formula, case, theory, remark, result
an N dangling bond (backed by two Si and one Ga) near the interface of Si3N4 on the polar faces of Al0.25Ga0.75N, "1.1 Å into the amorphous Si3N4 from interface 1, the metal face, (0001), of Al0.25Ga0.75N against Si3N4", r2SCAN, one site in one model; one charge is only metastable; the glass itself may hold the carrier; the same calculation in HSE06 missed its lab check, "Et − Ev (+1/0), Al0.25Ga0.75N 0.72 eV"
near-interface N-Al3 dangling bond for Al2O3 on Al0.25Ga0.75N(0001), "at a depth of 1.3 Å in Al0.25Ga0.75N, measured from interface 2 between its N face (000-1) and Al2O3", TASK, one site in one model; the same calculation in HSE06 failed its lab check on Si and SiC, "Et − Ev (+1/0), Al0.25Ga0.75N 0.08 eV; Et − Ev (0/-1), Al0.25Ga0.75N 0.93 eV"
N DB with three Ga back bonds near the SiO2/Al0.25Ga0.75N interfaces on the polar faces, "at a depth of 1.1 Å in Al0.25Ga0.75N, measured from interface 2 between its N face (000-1) and SiO2", HSE06, one site in one model; this method failed its lab check on Si and SiC, "Et − Ev (0/-1), Al0.25Ga0.75N 1.99 eV; depth of the (0/-1) level below the Al0.25Ga0.75N conduction band minimum 1.73 eV; ε(0/-1) − E_VBM, a-SiO2 2.87 eV; separation between the amorphous SiO2 conduction-band edge and the 0/-1 trap level, EC − Et 4.60 eV"